1. Pu2AcK3O9 [C2]: r²SCAN+U convex hull distance ΔE_hull 71 meV per atom, mass density 6.40 g/cc